compound, case, method, remark, result
gaseous hydrogen selenide (H2Se), "Se atom (bonded to 2 H), gas phase, single molecule", RPBE ΔSCF on r2SCAN+rVV10 geometries, "its lab check passed, but lacked some of these elements; its calibration, in a metal, may not carry over", "core-level Se 3d5/2 binding energy (from the vacuum level, calibrated to one measured line) 62.27 eV"
"Ru(0001), with a quarter layer of O in hcp hollows (2×2)", "Se atom (in HSe; bonded to H, and to 3 Ru of the surface) of reacted H2Se (split into HSe (on Ru) and H (on Ru)), coverage 0.99 per nm²", RPBE ΔSCF on r2SCAN+rVV10 geometries, "its lab check passed, but had no case like this; its calibration, in a metal, may not carry over; other products may be lower", "core-level Se 3d5/2 binding energy (from the Fermi level, calibrated to one measured line) 54.54 eV"
gaseous bis(trimethylsilyl)selenium (Se(SiMe3)2), "Se atom (bonded to 2 Si), gas phase, single molecule", PBEsol ΔSCF on r2SCAN+rVV10 geometries, "its lab check passed, but lacked some of these elements; its calibration, in a metal, may not carry over", "core-level Se 3d5/2 binding energy (from the vacuum level, calibrated to one measured line) 59.69 eV"
pristine CoSi₂(111) terminated by a complete Si–Co–Si triple layer, "Se atom (in HSe; bonded to H, and to Si and Co of the surface) of reacted H2Se (split into HSe (on Co and Si) and H (on Co)), surface coverage 0.91 nm⁻²", PBEsol ΔSCF on r2SCAN+rVV10 geometries, "its lab check passed, but had no case like this; its calibration, in a metal, may not carry over; other products may be lower", "core-level Se 3d5/2 binding energy (from the Fermi level, calibrated to one measured line) 54.75 eV"